Task: estimate the harmonic transition-state theory on rev-vdW-DF2 result for the step H2O* → OH* + H* on DMPD-precovered Ru(0001) (1.3 DMPD/nm²) (1.59 nm² cell, dmpd: 2,4-dimethylpentadienyl) (remark: this method missed its lab check on clean surfaces' barriers; any barrier to entering the layer is left out).
Answer: log10 of the reaction probability per collision from the gas (300 °C, if the layer doesn't block it) -2.6

Q: What does harmonic transition-state theory on optB88-vdW//rev-vdW-DF2 give for HCHO* → CH2* + O* on Ir(111) with 2.5 Me-amd per nm² (1.61 nm² cell, Me-amd: N,N'-dimethylacetamidinate) (remark: the same calculation in rev-vdW-DF2 missed its lab check on clean surfaces' barriers; any barrier to entering the layer is left out)?
A: The log10 of the reaction probability per collision from the gas (300 °C, if the layer doesn't block it) is -3.9.

Task: estimate the harmonic transition-state theory on rev-vdW-DF2 result for the reaction CH3OH* → CH2OH* + H* on Rh(211) precovered with 1.7 (MeCp) per nm² (1.78 nm² cell) (remark: this method missed its lab check on clean surfaces' barriers; the layer has a lower arrangement that the search missed; any barrier to entering the layer is left out).
Answer: log10 of the reaction probability per collision from the gas (300 °C, if the layer doesn't block it) -1.1

Task: estimate the harmonic transition-state theory on rev-vdW-DF2 result for the reaction SiH2I2* → SiH2I* + I* on Si-terminated C54-TiSi2(111) precovered with 3.7 N(CH3)2 per nm² (1.36 nm² cell) (remark: this method missed its lab check on clean surfaces' barriers; the layer rearranges into a higher form than its reference, and a lower one may exist; any barrier to entering the layer is left out).
Answer: log10 of the reaction probability per collision from the gas (300 °C, if the layer doesn't block it) -6.5

Task: estimate the harmonic transition-state theory on r2SCAN+rVV10//rev-vdW-DF2 result for the reaction Al(CH3)2Cl* → Al(CH3)2* + Cl* on Al-terminated θ-CuAl2(001) precovered with 2.2 Me-amd per nm² (1.83 nm² cell, Me-amd: N,N'-dimethylacetamidinate) (remark: the same calculation in rev-vdW-DF2 missed its lab check on clean surfaces' barriers; the layer has a lower arrangement that the search missed; counts from the reactant's rearranged layer; the top may be too high, as its layer is in a higher form than the reactant's; may be too fast, as any rise to the separated fragments isn't counted).
Answer: log10 of the reaction probability per collision from the gas (300 °C, if the layer doesn't block it) 0.0

Task: estimate the harmonic transition-state theory on RPBE//rev-vdW-DF2 result for Al(CH3)3* → Al(CH3)2* + CH3* on Mo(321) precovered with 6.3 Br atoms/nm² (cell cross-section 1.11 nm^2) (remark: may be too fast, as any rise to the separated fragments isn't counted).
Answer: log10 of the reaction probability per collision from the gas (300 °C, if the layer doesn't block it) -20.0

Task: estimate the harmonic transition-state theory on rev-vdW-DF2 result for Si2H6* dissociation to 2 SiH3* on NiSi(111) (mixed Ni/Si termination) with a PF3 coverage of 2.6 nm⁻² (cell cross-section 1.16 nm^2) (remark: this method missed its lab check on clean surfaces' barriers; the surface itself rearranges; the layer rearranges into a higher form than its reference, and a lower one may exist; any barrier to entering the layer is left out).
Answer: log10 of the reaction probability per collision from the gas (300 °C, if the layer doesn't block it) -6.6

Task: estimate the harmonic transition-state theory on rev-vdW-DF2 result for SiH4(a) → SiH3(a) + H(a) on Si-terminated NbSi2(10-12) predosed to a coverage of 16.3 F atoms/nm² (cell cross-section 1.53 nm^2) (remark: this method missed its lab check on clean surfaces' barriers; the layer has a lower arrangement that the search missed; the surface itself rearranges; the layer rearranges into a higher form than its reference, and a lower one may exist; may include a further rebuilding of the surface).
Answer: log10 of the reaction probability per collision from the gas (300 °C, if the layer doesn't block it) -14.8

Q: What does harmonic transition-state theory on optB88-vdW//rev-vdW-DF2 give for the reaction TaI5* → TaI4* + I* on Al-terminated Al3Ta(110) precovered with 17.2 H per nm² (1.4 nm² cell) (remark: the same calculation in rev-vdW-DF2 missed its lab check on clean surfaces' barriers; the surface itself rearranges; the search may have missed a lower arrangement of the layer; may include a further rebuilding of the surface; any barrier to entering the layer is left out; may be too fast, as any rise to the separated fragments isn't counted)?
A: The log10 of the reaction probability per collision from the gas (300 °C, if the layer doesn't block it) is 0.0.

Q: What does harmonic transition-state theory on r2SCAN+rVV10//rev-vdW-DF2 give for the reaction TiCpCl3* → Ti(cyclo[CCHCHCHCH])Cl3* + H* on Al-terminated γ-TiAl(110) precovered with 7.3 Cl per nm² (1.37 nm² cell) (remark: the same calculation in rev-vdW-DF2 missed its lab check on clean surfaces' barriers; the surface itself rearranges; the energy of spin polarization is rev-vdW-DF2's; counts from the reactant's rearranged layer; the top may be too high, as its layer is in a higher form than the reactant's; the search may have missed a lower arrangement of the layer; may include a further rebuilding of the surface; the layer is metastable; any barrier to entering the layer is left out; the slab's lower magnetic state isn't used; may be too fast, as any rise to the separated fragments isn't counted)?
A: The log10 of the reaction probability per collision from the gas (300 °C, if the layer doesn't block it) is -5.6.

Task: estimate the harmonic transition-state theory on rev-vdW-DF2 result for AlI3(ads) → AlI2(ads) + I(ads) on acac-precovered (2.5 nm⁻²) Al/Sc-terminated Al3Sc(111) (2.03 nm² cell, acac: acetylacetonate) (remark: this method missed its lab check on clean surfaces' barriers; the layer rearranges into a higher form than its reference, and a lower one may exist; any barrier to entering the layer is left out; may be too fast, as any rise to the separated fragments isn't counted).
Answer: log10 of the reaction probability per collision from the gas (300 °C, if the layer doesn't block it) 0.0

Task: estimate the harmonic transition-state theory on RPBE//rev-vdW-DF2 result for the reaction SiH2I2* → SiH2I* + I* on Si-terminated IrSi(011) (axes b < a < c) precovered with 8.9 Cl per nm² (1.57 nm² cell) (remark: any barrier to entering the layer is left out; DFT didn't follow the whole path).
Answer: log10 of the reaction probability per collision from the gas (300 °C, if the layer doesn't block it) -26.8

Q: What does harmonic transition-state theory on r2SCAN+rVV10//rev-vdW-DF2 give for SiHCl3* → SiCl3* + H* on Co/Si-terminated CoSi(100) with 1.9 (Cp) per nm² already adsorbed (cell cross-section 1.56 nm^2) (remark: the same calculation in rev-vdW-DF2 missed its lab check on clean surfaces' barriers; any barrier to entering the layer is left out; the slab's lower magnetic state isn't used; may be too fast, as any rise to the separated fragments isn't counted)?
A: The log10 of the reaction probability per collision from the gas (300 °C, if the layer doesn't block it) is -1.3.

Q: What does harmonic transition-state theory on RPBE//rev-vdW-DF2 give for the reaction Al(C2H5)3* → Al(C2H5)2* + C2H5* on Al-terminated RuAl(100) precovered with 2.5 acac per nm² (1.61 nm² cell, acac: acetylacetonate) (remark: may be too fast, as any rise to the separated fragments isn't counted)?
A: The log10 of the reaction probability per collision from the gas (300 °C, if the layer doesn't block it) is -32.0.

Task: estimate the harmonic transition-state theory on optB88-vdW//rev-vdW-DF2 result for the surface reaction MoCl4_ad → MoCl3_ad + Cl_ad on Si-terminated MoSi2(112) (tetragonal phase) in the presence of 5.6 coadsorbed I per nm² (cell cross-section 1.24 nm^2) (remark: the same calculation in rev-vdW-DF2 missed its lab check on clean surfaces' barriers; the barrier may be too high, as the path starts above the reactants' lowest state; the saddle has no imaginary mode on a rigid slab; the surface itself rearranges; the layer rearranges into a higher form than its reference, and a lower one may exist; the search may have missed a lower arrangement of the layer; may be too fast, as any rise to the separated fragments isn't counted).
Answer: log10 of the reaction probability per collision from the gas (300 °C, if the layer doesn't block it) -9.6